[GGA-PBEsol] Cs2AuBiBr6 (space group P4/mmm, No. 123) (remark: doubtful): electronic density of states near the Fermi level (within about 0.2 eV) = 0.149 states/eV per atom
[GGA-PBE] Ni3RhAl4 (space group Im-3m, No. 229): electronic density of states near the Fermi level (within about 0.2 eV) = 0.551 states/eV per atom, isotropic shear modulus μ (Hill approximation) = 57.78 GPa, aggregate Young's modulus Y (VRH) = 155.4 GPa, C11 = 192.3 GPa, C12 = 153.6 GPa, C44 = 115.4 GPa
[r²SCAN] L10 NiPt (space group P4/mmm): electronic density of states near the Fermi level (within about 0.2 eV) = 1.387 states/eV per atom, average Fermi velocity = 3.819 10⁵ m/s
[r2SCAN+D3(BJ)] simple cubic As: electronic density of states near the Fermi level (within about 0.2 eV) = 0.394 states/eV per atom, average Fermi velocity = 16.45 10⁵ m/s
[PBEsol+U] rutile CrO2 (space group P42/mnm, No. 136), +1% uniaxial strain along [001]: electronic density of states near the Fermi level (within about 0.2 eV) = 0.129 states/eV per atom, spin polarisation in the vicinity of the Fermi level = 100 %, maximum site-projected spin moment = 2.343 μ_B
[LDA (VWN)] Hf4CN3 (space group Pm-3m, No. 221), +1% biaxial strain in the (001) plane: electronic density of states near the Fermi level (within about 0.2 eV) = 0.278 states/eV per atom
[r²SCAN] IrNi2Cu2Al5 (space group Cm, No. 8), +1% biaxial strain in the (001) plane: electronic density of states near the Fermi level (within about 0.2 eV) = 0.344 states/eV per atom
[DFT-LDA] ordered PdGe0.5Si0.5 (space group Pmn21, No. 31): electronic density of states near the Fermi level (within about 0.2 eV) = 0.234 states/eV per atom
[DFT-LDA] AgCu2Sn (space group P-6m2, No. 187): electronic density of states near the Fermi level (within about 0.2 eV) = 0.397 states/eV per atom, average Fermi velocity = 9.772 10⁵ m/s
[GGA-PBEsol] Sr2Hg4TlIn (space group R-3m, No. 166), -1.2% uniaxial strain along [0001]: electronic density of states near the Fermi level (within about 0.2 eV) = 0.474 states/eV per atom, energy difference ΔE with respect to the unstrained lattice = 0.469 meV/atom, tension-positive uniaxial stress = -0.469 GPa
[GGA-PBE] SrHfTe6, 2D sheet, +4% biaxial strain in its plane: electronic density of states near the Fermi level (within about 0.2 eV) = 0.484 states/eV per atom
[DFT-LDA] Fe2P-type Pt2Ge, +2.25% uniaxial strain along [1-100]: electronic density of states near the Fermi level (within about 0.2 eV) = 0.223 states/eV per atom